Calculated properties

According to MACE-MPA-0 (machine-learned potential), the Fe2 O3(0001) surface in R3̄c (8.8 Å film) has a surface energy of 0.92 J/m². Experimentally, Fe2 O3 (haematite, R-3c) has a mean surface energy of 1.357 J/m² (surface free energy in vacuo). According to GGA-PBE, the Au1 Mg3(0001) surface in P6₃/mmc (17.0 Å film) has a surface energy of 0.87 J/m². According to MEAM (force field), the face-centered cubic Li(110) surface (6.1 Å film) has a surface energy of 0.42 J/m². At the PET-OMat-S (machine-learned potential) level, the (010) surface of Nb2O5 in Pmmn (12.8 Å film) shows a surface energy of 0.59 J/m². At the GGA-PBE level, the La3 Lu1 O6(010) surface in Cm (7.7 Å film) (remark: doubtful: it includes the strain energy of another functional's geometry) shows a surface energy of 0.90 J/m². At the GGA-PBEsol level, the N1 Nb1 Ta1(100) surface in P4/nmm (4.7 Å film) shows a surface energy of 2.73 J/m². At the GGA-PBEsol level, the C1 Si1(112̄0) surface in P3m1 (9.3 Å film) (remark: doubtful: it includes the strain energy of another functional's geometry) shows a surface energy of 2.72 J/m². Measurements on C1 Si1 (phase not stated) find a mean surface energy of 2.8 J/m² (ceramic). According to WC, the (001) surface of MgO in Fm-3m (17.0 Å film) (remark: doubtful: it includes the strain energy of another functional's geometry) has a surface energy of 1.03 J/m². Experiment gives it a surface energy of 1.2 J/m² ((001) face, extrapolated to 0 K). According to GGA-PBEsol, the (010) surface of Ta2NbP3 in Amm2 (8.2 Å film) (remark: doubtful: the cell's symmetry or starting geometry may have kept it from a lower structure) has a surface energy of 2.77 J/m². At the GGA-PBEsol level, the (11-20) surface of BaAu2 in P6/mmm (12.0 Å film) shows a surface energy of 0.73 J/m². At the GGA-PBE level, the Cu3 In1 O2(0001) surface in R3̄m (13.1 Å film) shows a surface energy of 0.07 J/m². At the GGA-PBE level, the Al2 Ni1 Ta1(100) surface in I4̄m2 (5.6 Å film) (remark: doubtful: it includes the strain energy of another functional's geometry) shows a surface energy of 1.89 J/m². At the PET-OMAD-S (machine-learned potential) level, the Al2 As1 Sb1(112̄0) surface in R3m (8.5 Å film) shows a surface energy of 0.62 J/m². According to WC, the Al1 Cu1 Mn2(110) surface in Pmmm (8.6 Å film) (remark: doubtful: it includes the strain energy of another functional's geometry) has a surface energy of 1.85 J/m². At the PET-MAD-S 1.6 (machine-learned potential) level, the Ir1 Rh2 Sn1(100) surface in I4/mmm (4.0 Å film) shows a surface energy of 1.70 J/m². According to r²SCAN+rVV10, the (100) face of rutile (TiO₂) (4.6 Å film) (remark: doubtful: it includes the strain energy of another functional's geometry) has a surface energy of 1.13 J/m². In the lab, TiO2 (rutile, P42/mnm) shows a mean surface energy of 2.2 J/m² (surface enthalpy). At the PBEsol+D3(BJ) level, the fcc Au(110) surface (13.0 Å film) (remark: doubtful: it includes the strain energy of another functional's geometry) shows a surface energy of 2.01 J/m². Measurements on Au (Fm-3m) find a mean surface energy of 1.37 J/m² (measurement temperature uncertain). At the GGA-PBE level, the B2 Fe1 Ni1(010) surface in Amm2 (7.3 Å film) shows a surface energy of 2.87 J/m². According to SevenNet-l3i5 (machine-learned potential), the Fe1 Ni2 Pt1(110) surface in Pmmm (6.3 Å film) has a surface energy of 1.99 J/m². According to PET-OMat-S+D3(BJ) (machine-learned potential), the (010) face of sinoite (Si₂N₂O) (5.5 Å film) has a surface energy of 2.30 J/m². According to GGA-PBEsol, the Na3 Sn1(100) surface in I4/mmm (9.6 Å film) has a surface energy of 0.40 J/m². At the GGA-PBEsol level, the Al4 Ga1 P5(100) surface in I4̄ (8.7 Å film) (remark: doubtful: it includes the strain energy of another functional's geometry) shows a surface energy of 1.57 J/m². At the PET-OMAD-S (machine-learned potential) level, the As1 Cd1 Ge1 P1(112̄0) surface in R3m (6.2 Å film) shows a surface energy of 0.52 J/m². At the GGA-PBE level, the anatase HfO₂(001) surface (7.9 Å film) shows a surface energy of 1.24 J/m².